DFT results

HSE06 level and multiphonon plus radiative capture, with detailed balance run on Na–S in Al32In4N36 finished: peak temperature in deep level transient spectroscopy = 791 K